Computed values

[SOGGA] rhombohedral MgNi4P2(11-20) (R-3m), 9.4 Å thin film: electron work function = 4.69 eV